Computed values

Task: estimate the PBEsol result for trigonal CuCd₂Pt₃ (No. 164).
Answer: volume 15.6 Å³/atom

Q: What does PBEsol0 give for orthorhombic Zn₃MgSTe₃ (No. 38)?
A: The theoretical smallest direct gap is 2.028 eV.

Task: estimate the rev-vdW-DF2 result for monoclinic Sn₂SrBaTe₄ (No. 10).
Answer: formation energy -1.01 eV/atom

Task: estimate the rev-vdW-DF2 result for tetragonal ZnIr₂Si (No. 123).
Answer: formation energy -0.42 eV/atom

Task: estimate the PBEsol result for tetragonal TaHf₃C₂N₂ (No. 123) (in the unit cell of Hf₃ZrC₂N₂).
Answer: theoretical band gap 0.00 eV

Task: estimate the LDA result for rhombohedral LuNaTe₂ (No. 166).
Answer: volume 28.3 Å³/atom

Task: estimate the WC result for ZnCdInPN4 (Pc) (remark: doubtful: it includes the strain energy of another functional's geometry).
Answer: formation energy -0.40 eV/atom

Task: estimate the HSEsol result for monoclinic Ga₂In₂AsP₂Sb (No. 3) (under 1.5 GPa).
Answer: theoretical smallest direct gap 0.590 eV

Q: What does LDA give for tetragonal Os₂MnV₂ (No. 107)?
A: The density of states within about 0.4 eV of the Fermi level is 1.047 states/eV per atom.

Q: What does optB88-vdW give for Sc2NbVSi2 (P-4m2) (remark: doubtful)?
A: The net magnetic moment is 0.12 μB/atom.

Q: What does PBE0+SOC give for tetragonal In₄RbI₅ (No. 87) (biaxial ε_∥ = +2.25%, (001) plane) (remark: without LO-TO splitting)?
A: The highest zone-center phonon frequency is 101 cm-1.

Task: estimate the HSE03 result for tetragonal CoZn₂MnSe₄ (No. 111) (uniaxially strained by +1.5% along [001]).
Answer: theoretical band gap 1.70 eV

Q: What does r²SCAN give for trigonal Ga₃AsSb₂ (No. 156)?
A: The formation energy is -0.27 eV/atom.

Task: estimate the HISS result for Be5Ti (P6/mmm) (remark: without LO-TO splitting).
Answer: highest zone-center phonon frequency 797 cm-1

Task: estimate the HSE06 result for monoclinic Ca₅SrP₃At₃ (No. 8) (under 3 GPa).
Answer: theoretical smallest direct gap 2.613 eV

Q: What does MACE-MPA-0 (machine-learned potential) give for La2FeMo3C4 (C222) (remark: doubtful: the cell is unstable against strain in DFT)?
A: The shear modulus (Hill average) is 21.32 GPa, the Young's modulus (Hill average) is 60.43 GPa, the Poisson's ratio (Hill average) is 0.417, the longitudinal speed of sound in a polycrystal is 4.484 km/s, the transverse speed of sound in a polycrystal is 1.689 km/s and the elastic Debye temperature is 232.0 K.

Task: estimate the PBEsol result for CaZnIn (C2/m).
Answer: formation energy -0.40 eV/atom

Q: What does PBEsol give for monoclinic Al₃BN₂P₂ (No. 8)?
A: The hole mass (harmonic mean over directions) is 0.373 m_e, the shear modulus (Hill average) is 78.19 GPa, the Young's modulus (Hill average) is 197.7 GPa, the Poisson's ratio (Hill average) is 0.264 and the Vickers hardness (empirical estimate) is 11.81 GPa.

Task: estimate the PET-OMAD-S (machine-learned potential) result for rhombohedral Al₇As₂Sb₅ (No. 160) (uniaxially strained by -1% along [11-20]).
Answer: volume 27.2 Å³/atom

Q: What does PET-OMat-S (machine-learned potential) give for L12 PtMn₃ (uniaxially strained by -1.2% along [110]) (remark: doubtful: the cells may differ in a second way, such as a distortion that only some of them made, so their differences needn't come from the stated change; without LO-TO splitting)?
A: The highest zone-center phonon frequency is 237 cm-1.

Task: estimate the HSE06 result for tetragonal In₂Sr₃O₅Se (No. 123) (remark: without LO-TO splitting).
Answer: highest zone-center phonon frequency 707 cm-1

Task: estimate the LDA result for tetragonal Zn₂AgMg (No. 139).
Answer: volume 15.0 Å³/atom

Task: estimate the r²SCAN result for tetragonal LiAgSrGe₂ (No. 119) (in the unit cell of SrAgCuGe₂).
Answer: density of states within about 0.2 eV of the Fermi level 0.332 states/eV per atom

Q: What does HSE06 give for monoclinic ThCs₂I₂Br₄ (No. 12)?
A: The theoretical band gap is 4.73 eV.